Calculated properties

[r2SCAN on r2SCAN+rVV10 geometries] clean β-Si₃N₄(0001) surface, C atom (in C3H7O; bonded to H, O and 2 C) of reacted iPrOH (split into C3H7O (on Si) and H (on N)), at a coverage of 0.67/nm² (remark: the surface is metastable, as it has a lower form; other products may be lower): C Bader charge (ground state) = 0.52 e, Bader charge on C in the core-hole state, including the charge of the hole = -0.56 e, Bader electrons gained by the adsorbate upon core-hole creation (overestimates the charge transfer) = 0.12
[r2SCAN] hexagonal ruthenium (space group #194), decohesion at a (0001) layer of aluminum atoms substituting for ruthenium, 7.9 Al atoms/nm² (1 per 2 primitive surface cells), charge-neutral supercell, cleaved between atomic layers 2.13 Å apart (remark: r2SCAN probably overstates the clean faces' magnetism): cleavage stress σ at an opening of 2.2 Å (unrelaxed) = 6.04 GPa
[RPBE//rev-vdW-DF2] AlHCl2 adsorbed on Al-terminated D023-ZrAl3(110) (remark: the same calculation in rev-vdW-DF2 missed its lab check on binding energies): adsorption free energy in the harmonic approximation at 200 °C and 10 Pa = -0.20 eV, adsorption free energy in the harmonic approximation at 300 °C and 10 Pa = 0.06 eV, adsorption free energy in the harmonic approximation at 400 °C and 10 Pa = 0.32 eV
[HSE06] wurtzite AlN (space group P63mc), Ge on Al's site next to a vacancy of Al, charge -1, spin 1/2, about Cs symmetry, nucleus: N with 4 Al at 1.88 to 1.93 Å, 2.86 Å from the atom with the most spin, mean of 2 alike: a_iso(¹⁴N) = 4.28 MHz, dipolar hyperfine coupling T of ¹⁴N (A∥ = A_iso + 2T) = 2.14 MHz, ¹⁴N quadrupole coupling constant e²qQ/h = 0.13 MHz, quadrupole asymmetry parameter = 0.74, atomic spin population (Voronoi partitioning) = 0.036 electrons, s-projected spin magnetization within the atom's PAW sphere = 0.002 electrons
[r2SCAN] α-alumina (space group #167), Ge-on-Al substitution (GeAl), spin magnetic moments of 0 and 1 μB in charge states +1 and 0, respectively (remark: one charge is never the lowest (negative U); such energies were too low in their lab check): vertical electron photoionization energy of the defect in charge state 0 = 4.05 eV, vertical emission energy for radiative hole capture at charge state 0 = 3.10 eV
[r2SCAN] zinc-blende gallium arsenide (space group #216), Cu-on-Ga substitution complexed with an interstitial H atom (Cu_Ga–Hᵢ), charge -1, atom: As with 1 Cu at 2.32 Å and 3 Ga at 2.42 Å, 2.3 Å from the defect: net Bader charge on As in the ground state = -0.61 e, change in As Bader charge relative to the perfect crystal = 0.06 e
[r2SCAN+rVV10] diamond(001)-2×1 with the rest of the surface covered by H, reaction Br* + H* → HBr(g) (recombinative desorption) at the two atoms of one dimer (C-Br and C-H), A = 1.01 nm² per surface cell (remark: the saddle covers only part of the step; the saddle may be that of another motion; the surface rearranged as it relaxed): net Bader charge of the reacting H atom at the saddle point = 0.19 e, net Bader charge of the reacting Br atom at the saddle point = -0.29 e
[r2SCAN-D4/SMD//B3LYP-D4] aqueous Si–Ge hydrolysis (cluster: SiH(OH)₂-GeH₃, model for: SiGe, reagent: H2O, assisting species: H₃PO₄), 3 additional explicit H₂O, etchant at 1 mol L⁻¹, associative reaction path (remark: this method missed its lab check; in ωB97M-V/SMD it lies below a neighboring minimum, so is no barrier from that side): ΔG_TS1 referenced to the separate reactants (Si–O bond making and H transfer, T = 25 °C) = 62.5 kJ mol⁻¹, free energy of the third activated complex (H transfer) relative to the sum of the individual reactant free energies at 25 °C = 41.9 kJ mol⁻¹
[r2SCAN+rVV10] adsorbate-free Cu(111), Si atom (bonded to O and 3 C) of intact adsorbed SiMe3(OH), at a coverage of 1.14/nm²: d(Si–O) = 1.69 angstrom, minimum Si–C bond length = 1.85 angstrom, longest Si–C bond length = 1.86 angstrom, vertical distance above the highest heavy atom of the adsorbate-free surface = 3.6 angstrom
[DD-r2SCAN] germanium-I, C at a substitutional site complexed with C at a substitutional site (CGe–CGe), spin magnetic moments of 1 and 0 μB in charge states -1 and -2, respectively (remark: the spin is unsure; the pair isn't bound at some charges): charge-state transition level (2−/−) referenced to the VBM = 0.63 eV, charge-state transition level (2−/−) under the CBM = 0.08 eV
[HSE06] rhombohedral barium titanate, Sb-on-Ba substitution (SbBa), Δμ_i = 0 for all elements, relative to the elemental phases (remark: not checked against measurements): formation energy with the Fermi level at midgap = 4.30 eV, equilibrium charge state for a mid-gap Fermi level = 1 e, formation energy at the VBM for charge state +3 = 0.10 eV, formation energy at the VBM for charge state +1 = 2.22 eV
[r2SCAN] Si2CN4 (space group Aea2), interstitial P: Q_Bader(P), q = -3 = 0.79 e